Within r2SCAN meta-GGA, Ag4 La5 Sn1 (P4/mmm, No. 123) is found to have a cell volume per atom of 28.3 Å³/atom.